Simulation summary

r2SCAN+rVV10 predicts that the (100) surface plane of Ba$_{3}$Sb$_{4}$ (Fdd2) (terminated by 2 Sb, with 3 Ba beneath, from the bulk band edges) has an EA of 3.17 eV.